Mg2Cl3Br [P-6m2], (11-20) surface, 8.6 Å film by PET-OMAD-S (machine-learned potential) => surface formation energy 0.06 J/m²
B2 CoTi (110), 6.3 Å thick film by SevenNet-0 (machine-learned potential) => surface formation energy 1.47 J/m²
AgCu2Sn [Pmn21], (100) surface, 6.7 Å film by PBE (remark: doubtful: it includes the strain energy of another functional's geometry) => surface formation energy 0.82 J/m²
ordered Hf0.5Zr0.5O2 (010) [Pmmn, #59], 7.2 Å thick film by PBE => surface formation energy 0.92 J/m²